Simulation summary

[r²SCAN] oxygen vacancy with 2 incorporated hydrogen atoms near the interface of amorphous SiO2 on amorphous InGaZnO4, at a depth of 0.7 Å in amorphous InGaZnO4 from interface 2 (remark: one site in one model; one charge is only metastable; the passivant doesn't stay bonded at the defect; includes a wider rearrangement of the stack; an unsure charge correction; its depth differs with its charge; the same calculation in HSE06 missed its lab check): transition level above valence band of amorphous InGaZnO4 (+4/+2) = 1.95 eV